Calculated properties

Within PBEsol, CdThF6 [Fm-3m] is found to have a formation energy of -3.32 eV/atom. PdSrP [P-6m2] was studied in AM05, where its formation energy equals -0.99 eV/atom.